Compound & Space group & System & Method & Remark & Result \\
\hline
Zn3Sn5O8 & P4mm, #99 & - & DFT-HSE06 & - & hole mass (harmonic mean over directions) 1.512 m_e \\
BaScCuTe2Se & Cmc21, #36 & - & DFT-r2SCAN & - & hole mass (harmonic mean over directions) 0.353 m_e; energy of mixing from BaScCuTe3 and BaScCuSe3 in the Cmcm structure 17.94 meV/atom \\
WMo2S6 & Cm, #8 & - & r2SCAN+D3(BJ)+SOC & - & hole mass (harmonic mean over directions) 0.788 m_e \\
Rb2TeBr3ClI2 & Cm, #8 & - & LAK & - & hole mass (harmonic mean over directions) 1.052 m_e \\
Ga5NP4 & Imm2, #44 & - & DFT-PBEsol & doubtful: the gap is so narrow that the bands may be inverted & hole mass (harmonic mean over directions) 0.335 m_e \\
MgCd3STe3 & P3m1, #156 & - & DFT-PBEsol & - & hole mass (harmonic mean over directions) 0.229 m_e; shear modulus (Hill average) 13.90 GPa; Young's modulus (Hill average) 37.60 GPa; elastic constant C11 62.46 GPa; elastic constant C12 34.87 GPa \\
La2OSe2 & Cmc21, #36 & - & r2SCAN+rVV10 & doubtful & hole mass (harmonic mean over directions) 1.127 m_e \\
In4PAs3 & Pmn21, #31 & - & DFT-r2SCAN & doubtful: the gap is so narrow that the bands may be inverted & hole mass (harmonic mean over directions) 0.060 m_e \\
Ga4Se3S & Pmc21, #26 & - & r2SCAN+D4 & - & hole mass (harmonic mean over directions) 0.374 m_e \\
YScTa2Ir4P4 & Pm & - & DFT-PBEsol & doubtful & hole mass (harmonic mean over directions) 0.702 m_e \\
2H-tungsten disulfide & P63/mmc, #194 & 2D sheet, 4 monolayers & r2SCAN+D3(BJ) & - & hole mass (harmonic mean over directions) 0.672 m_e \\
InAlSe2 & C2/c, #15 & - & TASK & - & hole mass (harmonic mean over directions) 0.528 m_e \\
Ba4N2BrI & C2/m, #12 & - & DFT-HSE06 & doubtful & hole mass (harmonic mean over directions) 1.582 m_e \\
Rb2Cd2OSe2 & C2/m & - & MS0 & - & hole mass (harmonic mean over directions) 0.676 m_e \\
zirconium disulfide & R-3m, #166 & 2D sheet, 1L nanosheet & rVV10 & - & hole mass (harmonic mean over directions) 0.272 m_e \\
Cu2HfSSe2 & C2/m, #12 & - & DFT-PBEsol & - & hole mass (harmonic mean over directions) 0.404 m_e; shear modulus (Hill average) 25.37 GPa; Young's modulus (Hill average) 66.50 GPa; Poisson's ratio (Hill average) 0.310; longitudinal speed of sound in a polycrystal 3.619 km/s \\
AgZnPS3O & P1, #1 & - & LMBJ & doubtful & hole mass (harmonic mean over directions) 1.587 m_e \\
Sn5SiN8 & Pm, #6 & - & DFT-PBEsol & doubtful & hole mass (harmonic mean over directions) 1.632 m_e \\
WMoS2Se2 & C2/m & - & r2SCAN+D3(BJ) & - & hole mass (harmonic mean over directions) 0.873 m_e \\
BiSbSe2Te & R3m, #160 & - & r2SCAN+D4 & - & hole mass (harmonic mean over directions) 0.306 m_e \\
ScAlGa2Nb4O16 & P1, #1 & - & DFT-PBEsol & doubtful & hole mass (harmonic mean over directions) 1.925 m_e \\
Rb2NbO3F & I4mm, #107 & - & r2SCAN+D3(BJ) & - & hole mass (harmonic mean over directions) 1.654 m_e \\
Zn3TeS2 & Cmc21, #36 & - & DFT (LDA) & - & hole mass (harmonic mean over directions) 0.431 m_e \\
Zr2SSe3 & Pmn21, #31 & - & r2SCAN+rVV10 & - & hole mass (harmonic mean over directions) 0.309 m_e \\